Relaxed structures from a DFT study of cyclo[CH(SiI2)CHCHCHCH] adsorbed on Sc/Si-terminated ScSi(010) (axes c < a < b)

They can include metastable forms and reference structures, such as a clean host or a free molecule. Learned potentials proposed many of the starting structures, and made any amorphous part.

A slab (C5H5I2Sc32Si33), relaxed in rev-vdW-DF2 with the first 32 atoms held:
77
Lattice="10.8048 0 0 -0.896 10.7675 0 0 0 27.5" pbc="T T F"
Sc 0.619 0.673 6
Sc 6.022 0.673 6
Sc 3.096 3.365 6
Sc 8.499 3.365 6
Sc 0.171 6.057 6
Sc 5.574 6.057 6
Sc 2.648 8.749 6
Sc 8.051 8.749 6
Si 3.321 0.673 6.562
Si 8.723 0.673 6.562
Si 0.395 3.365 6.562
Si 5.798 3.365 6.562
Si 2.873 6.057 6.562
Si 8.275 6.057 6.562
Si -0.053 8.749 6.562
Si 5.35 8.749 6.562
Si 4.559 2.019 8.182
Si 9.961 2.019 8.182
Si 1.634 4.711 8.182
Si 7.036 4.711 8.182
Si 4.111 7.403 8.182
Si 9.514 7.403 8.182
Si 1.186 10.095 8.182
Si 6.588 10.095 8.182
Sc 1.858 2.019 8.744
Sc 7.26 2.019 8.744
Sc 4.335 4.711 8.744
Sc 9.738 4.711 8.744
Sc 1.41 7.403 8.744
Sc 6.812 7.403 8.744
Sc 3.887 10.095 8.744
Sc 9.289 10.095 8.744
Sc 4.556 2.008 10.934
Sc 9.968 2.014 10.932
Sc 1.639 4.712 10.934
Sc 4.103 7.403 10.932
Sc 1.188 10.098 10.94
Sc 6.586 10.092 10.941
Sc 7.046 4.721 10.953
Sc 9.498 7.397 10.957
Si 1.864 2.017 11.502
Si 7.256 2.019 11.483
Si 4.347 4.707 11.477
Si 9.743 4.716 11.496
Si 1.393 7.402 11.495
Si 6.812 7.408 11.523
Si 3.888 10.097 11.503
Si 9.285 10.088 11.514
Si 8.522 3.336 13.043
Si 0.632 0.66 13.149
Si 3.144 3.358 13.13
Si 0.154 6.059 13.12
Si 5.519 6.071 13.095
Si 6.023 0.69 13.153
Si 2.636 8.745 13.171
Si 8.046 8.759 13.157
Sc 3.329 0.677 13.597
Sc 0.442 3.355 13.643
Sc 5.863 3.416 13.634
Sc 2.845 6.04 13.59
Sc -0.065 8.727 13.601
Sc 5.336 8.759 13.592
Sc 8.726 0.707 13.688
Sc 8.197 5.977 13.958
H 9.289 4.373 15.105
C 7.251 4.812 15.881
H 6.662 3.897 16.03
C 8.742 4.83 16.028
C 6.768 6.125 16.151
C 9.061 6.276 16.227
H 5.719 6.404 16.216
C 7.858 6.996 16.346
H 10.066 6.654 16.406
I 1.134 3.686 16.498
H 7.782 8.066 16.535
I 8.62 1.254 16.592
Si 9.393 3.749 17.532

A slab (C5H5I2Sc32Si33), relaxed in rev-vdW-DF2 with the first 32 atoms held:
77
Lattice="10.8048 0 0 -0.896 10.7675 0 0 0 27.5" pbc="T T F"
Sc 0.619 0.673 6
Sc 6.022 0.673 6
Sc 3.096 3.365 6
Sc 8.499 3.365 6
Sc 0.171 6.057 6
Sc 5.574 6.057 6
Sc 2.648 8.749 6
Sc 8.051 8.749 6
Si 3.321 0.673 6.562
Si 8.723 0.673 6.562
Si 0.395 3.365 6.562
Si 5.798 3.365 6.562
Si 2.873 6.057 6.562
Si 8.275 6.057 6.562
Si -0.053 8.749 6.562
Si 5.35 8.749 6.562
Si 4.559 2.019 8.182
Si 9.961 2.019 8.182
Si 1.634 4.711 8.182
Si 7.036 4.711 8.182
Si 4.111 7.403 8.182
Si 9.514 7.403 8.182
Si 1.186 10.095 8.182
Si 6.588 10.095 8.182
Sc 1.858 2.019 8.744
Sc 7.26 2.019 8.744
Sc 4.335 4.711 8.744
Sc 9.738 4.711 8.744
Sc 1.41 7.403 8.744
Sc 6.812 7.403 8.744
Sc 3.887 10.095 8.744
Sc 9.289 10.095 8.744
Sc 9.944 2.015 10.909
Sc 1.634 4.711 10.939
Sc 7.058 4.712 10.945
Sc 4.114 7.42 10.909
Sc 1.186 10.072 10.944
Sc 6.582 10.1 10.932
Sc 4.557 2.021 10.974
Sc 9.517 7.399 10.952
Si 1.832 1.992 11.478
Si 7.256 2.019 11.513
Si 4.36 4.739 11.479
Si 9.755 4.707 11.512
Si 1.415 7.385 11.511
Si 6.817 7.41 11.496
Si 3.887 10.098 11.513
Si 9.283 10.089 11.496
Si 3.081 3.379 12.979
Si 0.577 0.7 13.087
Si 8.552 3.344 13.102
Si 0.15 6.077 13.127
Si 5.544 6.096 13.088
Si 2.673 8.697 13.101
Si 6.01 0.683 13.171
Si 8.056 8.743 13.164
Sc 8.72 0.673 13.59
Sc 5.349 8.751 13.59
Sc 0.445 3.376 13.719
Sc 2.865 6.007 13.719
Sc 8.222 6.018 13.718
Sc -0.018 8.805 13.718
Sc 3.257 0.609 13.766
Sc 5.854 3.432 13.768
Si 3.615 2.883 15.176
H 10.249 4.936 16.078
H 1.318 6.909 16.084
C 0.52 4.784 16.18
I 7.163 4.9 16.2
C 1.524 5.842 16.184
I 1.005 9.96 16.199
C 1.141 3.587 16.455
C 2.75 5.281 16.465
H 0.664 2.617 16.615
C 2.593 3.819 16.606
H 3.694 5.805 16.629
H 3.061 3.368 17.496

A slab (C5H5I2Sc32Si33), relaxed in rev-vdW-DF2 with the first 32 atoms held:
77
Lattice="10.8048 0 0 -0.896 10.7675 0 0 0 27.5" pbc="T T F"
Sc 0.619 0.673 6
Sc 6.022 0.673 6
Sc 3.096 3.365 6
Sc 8.499 3.365 6
Sc 0.171 6.057 6
Sc 5.574 6.057 6
Sc 2.648 8.749 6
Sc 8.051 8.749 6
Si 3.321 0.673 6.562
Si 8.723 0.673 6.562
Si 0.395 3.365 6.562
Si 5.798 3.365 6.562
Si 2.873 6.057 6.562
Si 8.275 6.057 6.562
Si -0.053 8.749 6.562
Si 5.35 8.749 6.562
Si 4.559 2.019 8.182
Si 9.961 2.019 8.182
Si 1.634 4.711 8.182
Si 7.036 4.711 8.182
Si 4.111 7.403 8.182
Si 9.514 7.403 8.182
Si 1.186 10.095 8.182
Si 6.588 10.095 8.182
Sc 1.858 2.019 8.744
Sc 7.26 2.019 8.744
Sc 4.335 4.711 8.744
Sc 9.738 4.711 8.744
Sc 1.41 7.403 8.744
Sc 6.812 7.403 8.744
Sc 3.887 10.095 8.744
Sc 9.289 10.095 8.744
Sc 4.557 2.009 10.933
Sc 9.968 2.015 10.933
Sc 1.639 4.713 10.934
Sc 4.104 7.404 10.932
Sc 1.188 10.099 10.94
Sc 6.587 10.093 10.941
Sc 7.047 4.722 10.954
Sc 9.499 7.398 10.957
Si 1.864 2.018 11.502
Si 7.256 2.02 11.483
Si 4.348 4.708 11.477
Si 9.744 4.717 11.498
Si 1.394 7.403 11.494
Si 6.813 7.408 11.524
Si 3.889 10.097 11.503
Si 9.286 10.09 11.513
Si 8.521 3.339 13.046
Si 0.631 0.661 13.149
Si 3.144 3.359 13.13
Si 0.157 6.06 13.12
Si 5.521 6.072 13.098
Si 6.023 0.69 13.153
Si 2.637 8.746 13.17
Si 8.046 8.761 13.157
Sc 3.329 0.677 13.597
Sc 0.442 3.357 13.644
Sc 5.86 3.415 13.632
Sc 2.847 6.042 13.589
Sc -0.063 8.728 13.6
Sc 5.337 8.759 13.592
Sc 8.726 0.708 13.688
Sc 8.204 5.983 13.957
H 9.282 4.367 15.106
C 7.257 4.843 15.894
H 6.65 3.939 16.038
C 8.748 4.837 16.03
C 6.797 6.166 16.157
C 9.092 6.277 16.224
H 5.753 6.462 16.227
C 7.903 7.018 16.345
H 10.105 6.639 16.392
I 1.131 3.67 16.5
H 7.846 8.09 16.531
I 8.597 1.265 16.592
Si 9.39 3.75 17.535

A slab (C5H5I2Sc32Si33), relaxed in rev-vdW-DF2 with the first 32 atoms held:
77
Lattice="10.8048 0 0 -0.896 10.7675 0 0 0 27.5" pbc="T T F"
Sc 0.619 0.673 6
Sc 6.022 0.673 6
Sc 3.096 3.365 6
Sc 8.499 3.365 6
Sc 0.171 6.057 6
Sc 5.574 6.057 6
Sc 2.648 8.749 6
Sc 8.051 8.749 6
Si 3.321 0.673 6.562
Si 8.723 0.673 6.562
Si 0.395 3.365 6.562
Si 5.798 3.365 6.562
Si 2.873 6.057 6.562
Si 8.275 6.057 6.562
Si -0.053 8.749 6.562
Si 5.35 8.749 6.562
Si 4.559 2.019 8.182
Si 9.961 2.019 8.182
Si 1.634 4.711 8.182
Si 7.036 4.711 8.182
Si 4.111 7.403 8.182
Si 9.514 7.403 8.182
Si 1.186 10.095 8.182
Si 6.588 10.095 8.182
Sc 1.858 2.019 8.744
Sc 7.26 2.019 8.744
Sc 4.335 4.711 8.744
Sc 9.738 4.711 8.744
Sc 1.41 7.403 8.744
Sc 6.812 7.403 8.744
Sc 3.887 10.095 8.744
Sc 9.289 10.095 8.744
Sc 4.561 2.017 10.934
Sc 9.961 2.017 10.941
Sc 1.639 4.706 10.928
Sc 7.039 4.714 10.942
Sc 4.111 7.404 10.949
Sc 9.51 7.404 10.94
Sc 1.182 10.094 10.948
Sc 6.579 10.097 10.933
Si 1.855 2.015 11.512
Si 7.265 2.028 11.496
Si 4.341 4.709 11.505
Si 9.735 4.704 11.485
Si 1.411 7.404 11.49
Si 6.812 7.401 11.5
Si 3.879 10.093 11.501
Si 9.289 10.098 11.501
Si 0.182 6.023 13.05
Si 3.11 3.36 13.139
Si 8.024 8.773 13.11
Si 0.616 0.66 13.162
Si 6.017 0.678 13.155
Si 8.502 3.384 13.153
Si 5.591 6.06 13.168
Si 2.638 8.754 13.169
Sc 3.318 0.672 13.592
Sc 8.714 0.686 13.585
Sc 5.807 3.365 13.586
Sc 2.846 6.064 13.623
Sc 5.342 8.752 13.589
Sc 0.406 3.373 13.674
Sc 8.33 6.102 13.668
Sc -0.074 8.696 13.656
Si 1.494 6.074 16.024
I 9.782 7.396 16.206
I 0.488 3.676 16.609
H 4.238 6.004 17.265
H 2.211 7.772 17.617
C 2.121 6.687 17.8
C 3.378 5.908 17.927
C 1.3 6.259 18.946
C 3.243 5.046 18.982
H 0.306 6.645 19.164
H 3.977 4.306 19.299
C 1.963 5.27 19.616
H 1.585 4.713 20.472

A slab (C5H5I2Sc32Si33), relaxed in rev-vdW-DF2 with the first 32 atoms held:
77
Lattice="10.8048 0 0 -0.896 10.7675 0 0 0 27.5" pbc="T T F"
Sc 0.619 0.673 6
Sc 6.022 0.673 6
Sc 3.096 3.365 6
Sc 8.499 3.365 6
Sc 0.171 6.057 6
Sc 5.574 6.057 6
Sc 2.648 8.749 6
Sc 8.051 8.749 6
Si 3.321 0.673 6.562
Si 8.723 0.673 6.562
Si 0.395 3.365 6.562
Si 5.798 3.365 6.562
Si 2.873 6.057 6.562
Si 8.275 6.057 6.562
Si -0.053 8.749 6.562
Si 5.35 8.749 6.562
Si 4.559 2.019 8.182
Si 9.961 2.019 8.182
Si 1.634 4.711 8.182
Si 7.036 4.711 8.182
Si 4.111 7.403 8.182
Si 9.514 7.403 8.182
Si 1.186 10.095 8.182
Si 6.588 10.095 8.182
Sc 1.858 2.019 8.744
Sc 7.26 2.019 8.744
Sc 4.335 4.711 8.744
Sc 9.738 4.711 8.744
Sc 1.41 7.403 8.744
Sc 6.812 7.403 8.744
Sc 3.887 10.095 8.744
Sc 9.289 10.095 8.744
Sc 4.558 2.017 10.939
Sc 9.968 2.024 10.936
Sc 1.63 4.714 10.937
Sc 4.113 7.403 10.932
Sc 9.5 7.404 10.944
Sc 1.194 10.111 10.942
Sc 6.599 10.083 10.935
Sc 7.035 4.709 10.951
Si 1.857 2.028 11.508
Si 7.268 2.019 11.485
Si 4.334 4.713 11.496
Si 9.727 4.715 11.493
Si 1.404 7.418 11.486
Si 6.819 7.392 11.53
Si 3.893 10.094 11.493
Si 9.299 10.09 11.515
Si 8.52 3.336 13.106
Si 3.126 3.353 13.128
Si 0.142 6.085 13.051
Si 5.529 6.067 13.131
Si 2.658 8.745 13.133
Si 0.627 0.703 13.165
Si 6.03 0.679 13.162
Si 8.063 8.737 13.161
Sc 3.332 0.667 13.603
Sc 8.728 0.674 13.576
Sc 5.837 3.385 13.609
Sc 5.343 8.757 13.579
Sc 0.421 3.431 13.666
Sc 2.818 6.044 13.653
Sc -0.034 8.761 13.668
Sc 8.227 5.978 13.952
H 9.899 6.688 15.227
H 9.639 3.991 16.022
C 8.929 4.812 15.957
C 7.518 4.676 16.056
C 9.281 6.247 16.113
H 6.987 3.727 16.162
I 1.732 4.921 16.29
C 6.956 5.967 16.28
C 7.963 6.925 16.276
H 5.892 6.167 16.403
H 7.844 7.998 16.402
I 0.479 8.966 16.575
Si -0.225 6.507 17.567
